First-principles data

BeZn2Se2Te(11-20) in P3m1, t_film = 8.0 Å by HSE06 => ionization energy 6.18 eV
YFeO3 orthoferrite(001), t_film = 7.7 Å by r2SCAN (remark: doubtful) => ionization energy 4.51 eV